DFT (PBEsol) run on SrV10O15 (space group Cmce) finished: magnetic moment per atom = 0.23 μB per atom
DFT-LDA run on MoCu5 (space group Cmmm, no. 65), fixed MoNi5 cell finished: density of states within about 0.2 eV of the Fermi energy = 0.924 states/eV per atom